First-principles data

When the reaction Zr(N(CH3)2)3(Cp)* + H* → Zr(N(CH3)2)2(Cp)* + HN(CH3)2* on Si-terminated ZrSi2(021) (axes c < a < b) is calculated with RPBE//rev-vdW-DF2 (remark: this method puts whole depositions too far uphill), the reaction energy (each species adsorbed separately) is -0.19 eV. When the reaction N-H* + SiCl4 → N-SiCl3* + HCl (first ligand exchange) on AlN (10-10) surface, NH2:Al = 1:1 and H:N = 1:1 in the top layer, NH2 on Al and H on N (cell cross-section 0.93 nm² parallel to the surface) is calculated with ωB97M-V//r2SCAN+rVV10 (remark: not checked against measurements), the adsorption energy before reaction (negative if bound) is -1.08 eV, the reaction energy (from the separated reactants to the separated products) is -0.25 eV, the reaction energy (from the separated reactants to the adsorbed products, before desorption) is -0.68 eV and the desorption energy of the gaseous product is 0.43 eV. We ran r2SCAN on HSE06 geometries on the F_i–B_Si complex in zinc-blende Si0.5Ge0.5 (F-43m) (an ordered alloy, charge -1, spin 1/2, about C3v symmetry, nucleus: Si with 4 Ge at 2.39 to 2.40 Å, 5.55 Å from the atom with the most spin, mean of 3 alike) (remark: this charge is never the stable one; probably depends on the cell's size) and found that its net spin on the atom (in its Voronoi cell) is 0.026 electrons. When Mg_4 on NH-terminated TiN(111), NH filling every site of the next N layer (before reaction with the surface) is calculated with GGA-PBEsol (remark: the same calculation in r2SCAN+rVV10 missed its lab check; an idealized termination), the energy of the heaped or upright form less the flat-lying form is 0.55 eV. When the V_O–Hf_Y complex in cubic Y2O3 (Ia-3) (charge 0, spin 1/2, on the Y site with 6 O at a mean 2.28 Å, about C1 symmetry, nucleus: O with 4 Y at 2.23 to 2.29 Å, 4.51 Å from the atom with the most spin) is calculated with PBEsol on HSE06 geometries, the isotropic ¹⁷O hyperfine coupling a is -6.73 MHz, the axial ¹⁷O hyperfine coupling b (A∥ = a + 2b) is -1.26 MHz, the quadrupole coupling eQVzz/h of ¹⁷O is 0.57 MHz and the net spin on the atom (in its Voronoi cell) is 0.032 electrons. When C–F bond scission of adsorbed CF to C* and F* on Rh(100) is calculated with rev-vdW-DF2 (remark: this method missed its lab check), the activation barrier from the adsorbed reactant is 0.97 eV. When the Sn_Ga–C_O complex in monoclinic Ga2O3 (lowest-energy configuration for each charge state) is calculated with HSE (remark: not checked against measurements), the change in formation energy at a hydrostatic volume change of -1.5% (charge +1, Fermi level at the valence band top) is 191 meV, the change in formation energy at a hydrostatic volume change of +1.5% (charge +1, Fermi level at the valence band top) is -186 meV, the change in formation energy at -2% biaxial strain in the (001) plane (charge +1, Fermi level at the valence band top) is 718 meV, the change in formation energy at +2% biaxial strain in the (001) plane (charge +1, Fermi level at the valence band top) is -576 meV, the change in formation energy at -1% strain under uniaxial stress along [100] (charge +1, Fermi level at the valence band top) is 134 meV and the change in formation energy at +1% strain under uniaxial stress along [100] (charge +1, Fermi level at the valence band top) is -126 meV. We ran rev-vdW-DF2 on CoCl adsorbed on Al/Co-terminated CoAl(110) precovered with 14.3 Al per nm² (0.91 nm² cell) (remark: the surface itself rearranges; an adsorbed state may be short-lived) and found that its work function change on adsorption is 0.59 eV and its highest harmonic wavenumber of the adsorbate is 299 cm-1. When a surface Zn atom (bonded to 3 O, and to Cl of the adsorbate; 1.3 Å below the adsorbate-free surface's top heavy atom) beside reacted SiH2Cl2 (split into ClH2Si (on O) and Cl (on Zn)) on hydroxylated wurtzite ZnO(0001) (5.6 bridging OH/nm²) (surface coverage 0.92 nm⁻²) is calculated with r2SCAN+rVV10 (remark: the slab has an unscreened polarization field; other products may be lower), the bond length Zn-O is 1.95 Å and the bond length Zn-Cl (to the adsorbate) is 2.38 Å. We ran optB88-vdW//rev-vdW-DF2 on the reaction Si3H8* → SiH3SiH2SiH2* + H* on Si-terminated C54-TiSi2(111) precovered with 5.9 I per nm² (1.36 nm² cell) (remark: the same calculation in rev-vdW-DF2 missed its lab check on clean surfaces' barriers; the layer has a lower arrangement that the search missed; the layer rearranges into a higher form than its reference, and a lower one may exist; any barrier to entering the layer is left out) and found that its energy of the transition state relative to the gas-phase reactant is 0.10 eV. We ran rev-vdW-DF2 on the band of the bend of OH bonded to two Hf (the higher in wavenumber of 2 such; one mode per cell) at the reacting site before the step O-H* + AlEt3 → O-AlEt2* + C2H6 on hydroxylated monoclinic HfO2(-111), with 2.3 terminal OH and 2.3 bridging OH per nm² (1.3 nm² cell) (remark: such values missed their lab check in r2SCAN+rVV10) and found that its harmonic wavenumber is 1079 cm-1. We ran rev-vdW-DF2 on an ordered monolayer of the thiol C4H10S (R-SH → RS* + ½ H2, R = butyl) on bare RuAl(110) (3.19 molecules per nm², 2 per cell) (remark: this kind of calculation missed its lab check; r2SCAN+rVV10's magnetism here may be an artefact; such tilts were far too large) and found that its mean tilt of the tails from the surface normal is 63.5 degrees.